In3GaSe2S2 in R3m / HSE06+D3(BJ) (remark: without LO-TO splitting) / ω$_{max}$(Γ) 302 1/cm
Mg$_{3}$Pt$_{2}$PdGa$_{3}$ in P$\bar{6}$2m / DFT-PBEsol (remark: without LO-TO splitting) / ω$_{max}$(Γ) 249 1/cm
Y2SSeH2 in P-3m1 / vdW-DF3-opt2 (remark: without LO-TO splitting) / ω$_{max}$(Γ) 1167 1/cm
NaAlSe2 in C2/c, -0.8% biaxial strain in the (001) plane / hybrid DFT (HSE06) (remark: without LO-TO splitting) / ω$_{max}$(Γ) 428 1/cm
Cd3Sn2SeTe4 in I4mm, on the lattice of Pb3Sn2SeTe4 / DFT-PBEsol (remark: doubtful: a control may not isolate what it is meant to, or may not be quite as described; without LO-TO splitting) / ω$_{max}$(Γ) 159 1/cm
MnIn in P6/mmm, -1% uniaxial strain along [11-20] / DFT (r2SCAN) (remark: without LO-TO splitting) / ω$_{max}$(Γ) 256 1/cm
TiAuIn$_{2}$ in P4/mmm, uniaxial strain ∥ [001]: -3.6%, transverse dimensions constant / hybrid DFT (HSE06) (remark: without LO-TO splitting) / ω$_{max}$(Γ) 249 1/cm
ordered Rb$_{0.5}$K$_{0.5}$O in C2/c, uniaxial strain ∥ [001]: +2.25%, transverse dimensions constant / hybrid DFT (HSE06) (remark: without LO-TO splitting) / ω$_{max}$(Γ) 883 1/cm
Pt$_{5}$Pd in Cmmm, [001], [100] shear strain component = +4.5% / PET-MAD-S 1.6 (machine-learned potential) (remark: without LO-TO splitting) / ω$_{max}$(Γ) 197 1/cm
ZnCd$_{4}$SeTe$_{4}$ in Imm2 / DFT-PBEsol (remark: without LO-TO splitting) / ω$_{max}$(Γ) 183 1/cm
PdSbAs in Pmn21 / SevenNet-0 (machine-learned potential) (remark: doubtful: it relaxed to a cell whose proportions differ from the given one's by over 8%; without LO-TO splitting) / ω$_{max}$(Γ) 187 1/cm
Sr$_{2}$CoAuC in P4/mmm / hybrid DFT (HSE06) (remark: without LO-TO splitting) / ω$_{max}$(Γ) 646 1/cm